| Formula | Case | Functional | Remark | Energy of the substituent replacing an adatom relative to layer 5 (negative if favourable) [eV] | Segregation energy to an adatom-bearing site of the outermost atomic layer from the fifth (negative values favor segregation) [eV] | E$_{seg}$ (atomic layer 5 → threefold site in layer 1, negative = favorable) [eV] | Segregation energy from the fifth to the third atomic layer (negative if favorable) [eV] |
|---|---|---|---|---|---|---|---|
| clean (2×2)-reconstructed InAs(111)B surface | neutral C atom on As's site, 1.92 nm² surface cell | r2SCAN+rVV10 | this method missed its lab check | -0.48 | 0.03 | 0.15 | -0.24 |